DFT results

| formula | symmetry | method | result |
|---|---|---|---|
| NiCu4 | R-3m | r²SCAN | interband imaginary permittivity ε″ at 0.5 eV 63; interband imaginary permittivity ε″ at 0.75 eV 39; interband imaginary permittivity ε″ at 1 eV 23; interband imaginary permittivity ε″ at 1.25 eV 17; interband imaginary permittivity ε″ at 1.5 eV 14; interband imaginary permittivity ε″ at 2 eV 13 |
| ScNiSn | P-62m | r²SCAN | interband imaginary permittivity ε″ at 3 eV 18; interband imaginary permittivity ε″ at 5 eV 8.2 |
| Ag2In | C2/c | r²SCAN | interband imaginary permittivity ε″ at 0.5 eV 67; interband imaginary permittivity ε″ at 0.75 eV 39; interband imaginary permittivity ε″ at 1 eV 26; interband imaginary permittivity ε″ at 1.25 eV 21; interband imaginary permittivity ε″ at 1.5 eV 18; interband imaginary permittivity ε″ at 2 eV 14 |
| ordered RhSb0.5As0.5 | Pmn21 | r²SCAN | interband imaginary permittivity ε″ at 3 eV 14; interband imaginary permittivity ε″ at 5 eV 14 |
| YIrZn2 | Pnma | r²SCAN | interband imaginary permittivity ε″ at 3 eV 14; interband imaginary permittivity ε″ at 5 eV 8.2 |
| Pt3Rh2Se10 | P-3m1 | r²SCAN+rVV10 | interband imaginary permittivity ε″ at 3 eV 17; interband imaginary permittivity ε″ at 5 eV 4.9 |
| Pt3Al | I4/mcm | r²SCAN | interband imaginary permittivity ε″ at 3 eV 16; interband imaginary permittivity ε″ at 5 eV 6.8 |
| Ba2NiC2 | P-3m1 | r²SCAN | interband imaginary permittivity ε″ at 0.5 eV 9.1; interband imaginary permittivity ε″ at 0.75 eV 5.2; interband imaginary permittivity ε″ at 1 eV 5.5; interband imaginary permittivity ε″ at 1.25 eV 7.4; interband imaginary permittivity ε″ at 1.5 eV 4.7; interband imaginary permittivity ε″ at 2 eV 7.2 |
| YBi2O4Te | P4/mmm | r²SCAN | interband imaginary permittivity ε″ at 0.5 eV 0.96; interband imaginary permittivity ε″ at 0.75 eV 1.2; interband imaginary permittivity ε″ at 1 eV 1.8; interband imaginary permittivity ε″ at 1.25 eV 2.2; interband imaginary permittivity ε″ at 1.5 eV 1.7; interband imaginary permittivity ε″ at 2 eV 0.98 |
| Ru2Rh3Pt3 | Immm | r²SCAN | interband imaginary permittivity ε″ at 3 eV 17; interband imaginary permittivity ε″ at 5 eV 4.3 |
| Ca2Cu4AgGe3 | P-4m2 | r²SCAN | interband imaginary permittivity ε″ at 3 eV 8.6; interband imaginary permittivity ε″ at 5 eV 6.3 |
| NiPd3 | Pm-3m | r²SCAN | interband imaginary permittivity ε″ at 3 eV 10; interband imaginary permittivity ε″ at 5 eV 4.7 |
| Nb2RuGa3 | P63/mmc | r²SCAN | interband imaginary permittivity ε″ at 3 eV 20; interband imaginary permittivity ε″ at 5 eV 12 |
| Pd9Au2Zn | P4/mmm | r²SCAN | interband imaginary permittivity ε″ at 0.5 eV 72; interband imaginary permittivity ε″ at 0.75 eV 47; interband imaginary permittivity ε″ at 1 eV 33; interband imaginary permittivity ε″ at 1.25 eV 29; interband imaginary permittivity ε″ at 1.5 eV 23; interband imaginary permittivity ε″ at 2 eV 17 |
| Ti2Ta2C3 | C2/m | r²SCAN | interband imaginary permittivity ε″ at 0.5 eV 49; interband imaginary permittivity ε″ at 0.75 eV 33; interband imaginary permittivity ε″ at 1 eV 30; interband imaginary permittivity ε″ at 1.25 eV 27; interband imaginary permittivity ε″ at 1.5 eV 24; interband imaginary permittivity ε″ at 2 eV 21 |
| SrIrPdGa2 | P4/nmm | r²SCAN | interband imaginary permittivity ε″ at 0.5 eV 65; interband imaginary permittivity ε″ at 0.75 eV 54; interband imaginary permittivity ε″ at 1 eV 27; interband imaginary permittivity ε″ at 1.25 eV 25; interband imaginary permittivity ε″ at 1.5 eV 25; interband imaginary permittivity ε″ at 2 eV 18 |
| Sr2PdZn6 | P-3m1 | r²SCAN | interband imaginary permittivity ε″ at 0.5 eV 105; interband imaginary permittivity ε″ at 0.75 eV 55; interband imaginary permittivity ε″ at 1 eV 41; interband imaginary permittivity ε″ at 1.25 eV 34; interband imaginary permittivity ε″ at 1.5 eV 28; interband imaginary permittivity ε″ at 2 eV 16 |
| Sc7Rh2Te2 | Imm2 | r²SCAN | interband imaginary permittivity ε″ at 3 eV 12; interband imaginary permittivity ε″ at 5 eV 7.3 |
| Ni9IrZn2 | P4/mmm | r²SCAN | interband imaginary permittivity ε″ at 3 eV 12; interband imaginary permittivity ε″ at 5 eV 5.9 |
| TiTa6Ru2 | C2/m | r²SCAN | interband imaginary permittivity ε″ at 0.5 eV 69; interband imaginary permittivity ε″ at 0.75 eV 49; interband imaginary permittivity ε″ at 1 eV 41; interband imaginary permittivity ε″ at 1.25 eV 36; interband imaginary permittivity ε″ at 1.5 eV 33; interband imaginary permittivity ε″ at 2 eV 30 |
| TbPd2Ge2 | I4/mmm | r²SCAN | interband imaginary permittivity ε″ at 0.5 eV 36; interband imaginary permittivity ε″ at 0.75 eV 34; interband imaginary permittivity ε″ at 1 eV 25; interband imaginary permittivity ε″ at 1.25 eV 18; interband imaginary permittivity ε″ at 1.5 eV 13; interband imaginary permittivity ε″ at 2 eV 9.3 |
| AgAu3 | Cmmm | r²SCAN | interband imaginary permittivity ε″ at 3 eV 7.4; interband imaginary permittivity ε″ at 5 eV 4.4 |
| Ta4Mo3Rh | Pmmm | r²SCAN | interband imaginary permittivity ε″ at 0.5 eV 76; interband imaginary permittivity ε″ at 0.75 eV 48; interband imaginary permittivity ε″ at 1 eV 41; interband imaginary permittivity ε″ at 1.25 eV 41; interband imaginary permittivity ε″ at 1.5 eV 37; interband imaginary permittivity ε″ at 2 eV 35 |
| EuAg | Pnma | r²SCAN | interband imaginary permittivity ε″ at 3 eV 6.1; interband imaginary permittivity ε″ at 5 eV 3.0 |